ordered GaSe0.5S0.5 [P-6m2] by G0W0 with spin-orbit coupling => theoretical band gap 2.43 eV